With PBEsol ΔSCF on HSE06 geometries, we obtain for a Ga atom (bonded to 3 N at 1.92 to 1.95 Å and 1 S at 2.26 Å; bonded to the added S; 1.7 Å into the Al0.25Ga0.75N from the interface at the N face (000-1) of Al0.25Ga0.75N) at an N dangling bond (backed by two Ga and one Al) with S in place of the N (charge 0; 0.6 Å into the Al0.25Ga0.75N from the interface at the N face (000-1) of Al0.25Ga0.75N) in a stack of Al2O3 on Al0.25Ga0.75N(0001) (remark: atoms' shifts narrowly missed their lab check; one small model of the interface; the glass has partly ordered) a defect-induced shift in the Ga 2p binding energy of the same atom of 0.06 eV, an initial-state contribution to the Ga 2p core-level shift relative to the same atom without the defect of 0.23 eV and a contribution of final-state screening to the gallium 2p XPS shift compared with the same atom without the defect of -0.17 eV.
Calculations on a Ga atom (with a share of the trapped electrons; neighbours O at 1.88, 1.97, 2.08 and 2.08 Å; nearest metal Ga at 2.54 Å; 1.65 Å from the defect) at an O vacancy (charge 0; the missing O was bonded to 3 Ga; nearest metals Ga at 1.4 Å, Ga at 1.7 Å, Ga at 2.3 Å, Ga at 3.0 Å and Ga at 3.6 Å) in Ga$_2$O$_3$ (amorphous) with HSE06 ΔSCF on r²SCAN geometries (remark: not checked against measurements; a learned potential made the glass) yield a gallium 2p core-level binding energy minus its mean value in the film without defects of -0.54 eV.